Simulation summary

Formula, Symmetry, Case, Functional, Remark, Result
trigonal Co₃IrRu₃, P3m1, -3% uniaxial strain along [0001], PBE, -, lattice constant a 2.693 Å; c-axis lattice parameter 28.15 Å; ρ_calc 12.63 g/cm3; average nearest-neighbor distance 2.510 Å; shortest Ru nearest-neighbour distance 2.498 Å; longest Ru–X distance (X = first-shell neighbor) 2.693 Å
monoclinic GeNi₃PtSi₃, Pm, "+2% uniaxial strain along [100], other dimensions held", PBEsol, -, calculated band-gap energy 0.0 eV
trigonal GaInPSb, P3m1, +1% biaxial strain in the (0001) plane, PBE, -, mean atomic volume 29 Å³/atom
rhombohedral AsGaInN, R3m, -, WC, doubtful: it includes the strain energy of another functional's geometry, ΔEf -0.1 eV/atom